When cobalt diffusion via vacancies in TaC in Fm-3m (at a Ta lattice site with a paired Ta vacancy, rich limits bounded by the pure elements or by spontaneously forming vacancies, no competing compounds included) is calculated with optB86b-vdW on r²SCAN geometries (remark: the same calculation in r2SCAN missed its lab check; diffusion in real samples may be far faster), the activation energy of diffusion with equilibrium vacancies (Ta-rich) is 7.17 eV and the activation energy of diffusion with equilibrium vacancies (C-rich) is 6.58 eV.

When the reaction Ru(EtCp)2 → C14H17Ru* + H* (by C-H scission; Ru(EtCp)2 = bis(ethylcyclopentadienyl)ruthenium) at a full inhibitor layer of butylphosphonic acid (bound by BuPO3H2 → PC4H10O3* + ½ H2; 5.4 per nm²) on W(110) (clean surface) (A = 1.48 nm², P = 10 Pa) is calculated with transition-state theory on optB88-vdW//r²SCAN+rVV10 (remark: not checked against measurements; a structure isn't fully relaxed; from a constrained structure, not a true saddle; the final products' energy is unknown; the inhibitors move aside, over an unknown barrier; with estimated vibrations), the log10 of the net rate per site in s⁻¹, ignoring competing reactions (150 °C) is -67.8, the log10 of the net rate per site in s⁻¹, ignoring competing reactions (250 °C) is -55.2 and the log10 of the net rate per site in s⁻¹, ignoring competing reactions (350 °C) is -46.6.